Calculated properties

Calculations on Mg6IrBi2 [Immm, no. 71] with r2SCAN+rVV10 yield a λ_dip (reflectance) of 660 nm and a reflectivity at the bottom of the spectral dip of 29 %.
With r2SCAN+rVV10, we obtain for SrInBi [Pnma] an electron occupation of the 5s subshell per indium atom of 1.2, an EF-referenced center of mass of the occupied In 5s partial DOS of -6.15 eV, an electron occupation of the 5p subshell per indium atom of 2.2, an electron occupation of the 6s subshell per bismuth atom of 1.7, an EF-referenced center of mass of the occupied Bi 6s partial DOS of -11.11 eV and an electron occupation of the 6p subshell per bismuth atom of 4.2.
Calculations on DyYCu2O2Se2 [P4mm, no. 99] with r2SCAN shifted to the HSE06 gap yield an ordinary index no at 589 nm (E ⊥ c) of 2.81 and a refractive index for 589 nm light polarised parallel to the c-axis of 2.67.
Calculations on PtSnSb [P21/c] with r2SCAN yield an imaginary part of the interband dielectric function at 0.5 eV of 33, an imaginary part of the interband dielectric function at 0.75 eV of 14, an imaginary part of the interband dielectric function at 1 eV of 9.2, an imaginary part of the interband dielectric function at 1.25 eV of 11, an imaginary part of the interband dielectric function at 1.5 eV of 17 and an imaginary part of the interband dielectric function at 2 eV of 20.